Computed values

| crystal | case | functional | remark | core-level Zn 2p3/2 binding-energy shift (relative to the substrate's own line) [eV] |
|---|---|---|---|---|
| fluorinated ZnO(10-10) surface of wurtzite, 11.9 F per nm² | surface Zn atom (bonded to 3 F and O, and to Cl of the adsorbate; 1.4 Å below the adsorbate-free surface's top heavy atom) beside intact adsorbed HfCl4, at a coverage of 0.75/nm² | HSE06 ΔSCF on r2SCAN+rVV10 geometries | its lab check passed, but had no case like this; the surface is metastable, as it has a lower form; at best metastable, as a reacted form is lower; a bond of the surface opens | 0.47 |